Calculated properties

At the DFT (PBEsol) level, Ga2PAs in Pm shows an a-axis length of 6.792 angstrom, a lattice parameter b of 3.923 angstrom, a c lattice constant of 9.609 angstrom, a ρ_calc of 4.773 g/cm3, a ⟨d_NN⟩ of 2.384 angstrom and a conventional unit-cell parameter β of 90.02 °.
According to r2SCAN meta-GGA, β-MoSi2 has a calculated lowest direct bandgap of 0.687 eV.